According to BEEF-vdW, a (11-20)-oriented LaAlSi2 surface (space group P-3m1) (d_slab = 6.2 Å) has a calculated band gap of 0.00 eV.

At the HISS level, an atomically thin sheet of CeH2P2O6 (space group P-3m1) (1 ML) shows a calculated band gap of 4.07 eV.

According to HSE12s, the (110) surface of YScZnIn (space group F-43m) (10.0 Å film) has a calculated band gap of 0.00 eV.

At the HSE06 level, a (110)-oriented ScZrRuAg surface (space group P4mm) (d_slab = 6.7 Å) shows a calculated band gap of 0.00 eV.

According to HSE06, SrSeO4 (strontium selenate) (space group Cmcm) has a calculated band gap of 6.08 eV.

According to PBEsol+DMFT, HfTiSn (space group P-62m) has a calculated band gap of 0.00 eV.

According to vdW-DF3-opt2, an atomically thin sheet of Nb7S12 (space group C2/m) (1 ML) has a calculated band gap of 0.00 eV.

At the DD-RSH-CAM level, Ca2AuO2Cl (space group R-3m) shows a calculated band gap of 5.09 eV.